First-principles data

We ran r²SCAN+rVV10 on MoHfSeTe₃ (P3m1) (biaxially strained by +2% in the (0001) plane, cell otherwise fixed) and found that its density of states N(E) averaged over approximately EF ± 0.2 eV is 0.184 states/eV per atom.
We ran DFT-PBEsol on MoAs (I4₁md) ((001) biaxial strain, ε = +1%) and found that its density of states N(E) averaged over approximately EF ± 0.2 eV is 0.696 states/eV per atom, its mean Fermi velocity ⟨vF⟩ is 3.528 10⁵ m/s, its E_strain is 3.155 meV atom⁻¹ and its half-trace of the in-plane stress tensor (compression negative) is 3.164 GPa.